Computed values

## a-InGaZnO₄ (cooling rate 270 K/ps), In atom (bonded to 6 O; 3.06 Å from the defect) at an O vacancy holding one H (charge +1; as H on metal; the missing O was bonded to 1 In, 1 Ga and 1 Zn; nearest metals Ga at 2.0 Å, In at 2.1 Å, Zn at 2.7 Å, In at 3.1 Å and Ga at 3.4 Å)
DFT-r2SCAN results
remark: such values missed their lab check, which had only other elements; a learned potential made the glass
quadrupole coupling constant C_Q of ¹¹⁵In: 167 MHz
asymmetry η_Q of the quadrupole coupling tensor: 0.40

## NH₂/NH-terminated amorphous Si₃N₄ (4.3 NH₂/nm², 4.3 NH/nm²), reaction N-H* + Ru(EtCp)2 → N-Ru(EtCp)* + EtCpH (Ru(EtCp)2 = bis(ethylcyclopentadienyl)ruthenium) at a full inhibitor layer of dichlorodimethylsilane (bound by SiMe2Cl2 + H* → SiC2H6Cl* + HCl; 2.6 per nm²), cell footprint 1.16 nm², gas pressure set to 10 Pa
transition-state theory on ωB97M-V//r²SCAN+rVV10 results
remark: not checked against measurements; a higher saddle may lie on the way; an unconfirmed saddle; its edge-sharing tetrahedra may be unusually reactive; one patch of a glass that a learned potential made; the slab has a lower form; with estimated vibrations
activation energy for reaction out of the adsorbed state from the Arrhenius equation at 250 °C: 4.43 eV
common logarithm of the forward reaction rate coefficient (per second, from the adsorbed state) at 250 °C: -29.8
log10(k_rev/s⁻¹) at 250 °C: 9.8
log10 of the reaction probability per surface collision at 250 °C: -39.9